First-principles data

| compound | space group | system | theory | remark | result |
|---|---|---|---|---|---|
| monoclinic HfO2 | P21/c | N on O's site next to Nb on Hf's site, charge 0, on the O site with 4 Hf at 2.14 to 2.25 Å, atom: N with 1 Nb at 1.94 Å and 3 Hf at 2.19 to 2.27 Å, part of the defect | PBEsol ΔSCF on r2SCAN geometries | such values missed their lab check | core-level N 1s binding-energy shift (relative to N on O's site at charge -1) 0.72 eV |
| amorphous SiO2 with 4.1 F per nm² | - | N atom (bonded to C and Mo; one of 2 alike) of intact adsorbed Mo(NtBu)2(NMe2)2, coverage 0.69 per nm² | r2SCAN ΔSCF on r2SCAN+rVV10 geometries | not checked against measurements; one small patch, and a learned potential made the glass; the surface is metastable, as it has a lower form | core-level N 1s binding-energy shift (relative to N bonded to C and Mo in gaseous Mo(NtBu)2(NMe2)2) 1.09 eV; initial-state part of the N 1s shift (relative to N bonded to C and Mo in gaseous Mo(NtBu)2(NMe2)2) 1.61 eV; final-state (screening) part of the N 1s shift (relative to N bonded to C and Mo in gaseous Mo(NtBu)2(NMe2)2) -0.52 eV |